Simulation summary

[SCAN] ErSi (Cmcm): enthalpy of formation = -0.85 eV/atom
[HSE] ZnBaOS (Cmcm): enthalpy of formation = -1.93 eV/atom